{"formula": "CaMg₂CdO₄", "sg": "Cmmm", "xc": "DFT-LDA", "remark": "doubtful: it includes the strain energy of another functional's geometry", "formation energy [eV/atom]": -2.53}
{"formula": "Cs₂RbK₃At₆", "sg": "Cm", "xc": "DFT (PBEsol)", "longitudinal speed of sound in a polycrystal [km/s]": 1.871, "transverse speed of sound in a polycrystal [km/s]": 0.998, "elastic Debye temperature [K]": 89.33}